First-principles data

crystal & space group & system & functional & work function Φ [eV] \\
\hline
Sc$_4$ZrN$_5$(310) surface & I4/m & - & r2SCAN meta-GGA & 2.35 \\
Sr$_5$Ir$_4$As$_4$Br$_2$F$_4$(001) surface & I4/mmm & - & r2SCAN+rVV10 & 4.13 \\
MgTi$_4$C$_2$N$_3$(105) surface & Immm & - & r2SCAN meta-GGA & 3.65 \\
Hf$_2$GeB$_2$(10-12) surface & P6$_3$/mmc & - & r2SCAN meta-GGA & 3.78 \\
La$_3$GaC(001) surface & Pnma & - & r2SCAN meta-GGA & 2.09 \\
Pd$_2$GaSn$_3$(110) surface & Pcca & - & r2SCAN meta-GGA & 4.43 \\
VMo$_2$Si$_6$(103) surface & Immm & - & r2SCAN meta-GGA & 4.39 \\
Gd3GaO & Pm-3m & (110) surface & r2SCAN meta-GGA & 2.84 \\